First-principles data

According to r2SCAN ΔSCF on r2SCAN+rVV10 geometries, a surface Co atom (bonded to 9 Co, and to O of the adsorbate; 0.2 Å above the adsorbate-free surface's top heavy atom) beside intact adsorbed BuOH on clean Co(0001) surface (adsorbed at a surface density of 1.19 × 10¹⁴ per cm²) (remark: its lab check passed, but had no case like this; its calibration, in a metal, may not carry over; about the mean of a spin-split line) has a Co 2p3/2 binding energy (referenced to the Fermi level, calibrated to one measured line) of 778.31 eV.